DFT-PBEsol gives diffusion of the pair of substitutional Zr and a vacancy on Al sites along the Σ5 (310)[001] symmetric tilt grain boundary in CsCl-type IrAl (remark: not checked against measurements; a path might leave an antisite behind) a migration barrier (along [1-30]) of 5.78 eV, a migration barrier in the easiest direction minus the bulk's of 0.02 eV and a migration barrier in the easiest direction minus the bulk's, plus the segregation energy of -2.08 eV. r2SCAN on r2SCAN+rVV10 geometries predicts that a C atom (bonded to H, 2 C and Ru, and to W of the surface; one of 2 alike) of intact adsorbed RuCp2 on bare W(110) surface (θ = 0.88 nm⁻²) (remark: partly dissociated, with a bond stretched by over 18%) has a Bader charge of C (ground state) of -0.31 e, a Bader charge of C (with the core hole, counting its charge) of -1.08 e, an adsorbate's gain of Bader electrons with the core hole (which overstates the charge transfer) of 0.89 and a range of the initial-state C 1s shifts over the like atoms (highest less lowest) of 0.07 eV.